Crystal & Symmetry & System & Functional & Surface energy σ [J/m^2] \\
\hline
Br3Cs2HgI & P21/m, monoclinic & (011) slab & r²SCAN & 0.1 \\
Ba3SiO5 (tribarium silicate) & I4/mcm, tetragonal & (100) slab & r²SCAN & 0.8 \\